| formula | case | functional | remark | result |
|---|---|---|---|---|
| clean Mo(110) | reaction MoOCl4 → MoCl4* + O* at a full inhibitor layer of aniline (bound by aniline → C6H6N* + ½ H2; 2.6 per nm²), slab cell with a surface area of 1.54 nm² | optB88-vdW//r2SCAN+rVV10 | not checked against measurements | reaction energy (from the separated reactants to the adsorbed products) -2.06 eV |
| the reaction CH3CCH* → CH3CC* + H* on Ru(10-11) | - | RPBE//rev-vdW-DF2 | not checked against measurements | reaction energy (each species adsorbed separately) -0.37 eV |